Simulation summary

Calculations on the As_Si–Al_Si complex in 4H-SiC in P6₃mc (4H polytype, charge 0, on the Si site with 4 C at 1.89 to 1.90 Å and the Si site with 4 C at 1.88 to 1.89 Å, atom: Al with 4 C at 1.97 to 1.99 Å, part of the defect) with DFT (r2SCAN) yield a ground-state q_Bader(Al) of 2.30 e. Calculations on the etch step (*Si)2(*SiH)SiH + H2O(g) + NH3(g) → (*Si)2(*SiH)Si(OH) + H2(g) + NH3(g) (H2O replacing H, with NH3 as the proton's relay) on (2×1) Si(100) with H on every dimer atom, one each (surface unit cell of 1.18 nm²) with ωB97M-V//r2SCAN+rVV10 with a CCSD(T) cluster correction (remark: r2SCAN+rVV10 missed its lab check on barriers; the saddle may be that of another motion) yield a transition state energy with respect to the separated reactants of 0.38 eV. With r2SCAN+rVV10, we obtain for rock-salt CaO with 4 Mg for Ca in 16 formula units (one quasi-random cell, stress-free, space group Cm, pseudocubic axes a ≤ b ≤ c) (remark: not checked against measurements) an a of 4.642 Å, a length of lattice vector b of 4.642 Å, a lattice parameter c of 4.671 Å, a formula-unit volume of 25.17 Å^3 and a maximum absolute deviation of the lattice angles α, β, γ from 90° of 0.1 °. Calculations on the gas-phase protolysis TaCl5 + PH3 → Ta(PH2)Cl4 + HCl with transition-state theory with Eckart tunneling on PW6B95-D3(BJ)//ωB97X-D3(BJ) (remark: the same calculation in ωB97M-V missed its lab check on rates) yield a log10 k at 100 °C (high-pressure limit, k in cm³ molecule⁻¹ s⁻¹) of -26.2, a log10 k at 200 °C (high-pressure limit, k in cm³ molecule⁻¹ s⁻¹) of -23.5, a log10 k at 300 °C (high-pressure limit, k in cm³ molecule⁻¹ s⁻¹) of -21.6 and a log10 k at 400 °C (high-pressure limit, k in cm³ molecule⁻¹ s⁻¹) of -20.3.